Zn7MgSe8 (#216), Pd_{Mg}, alloy with ordered site occupancies by HSE06 => shortest Pd–Se bond length, q = +1 2.47 Å, Δr(Pd) from the lattice site, q = +1 0.03 Å, shortest Pd–Se bond length, q = 0 2.48 Å, Δr(Pd) from the lattice site, q = 0 0.13 Å, shortest Pd–Se bond length, q = -1 2.48 Å, Δr(Pd) from the lattice site, q = -1 0.06 Å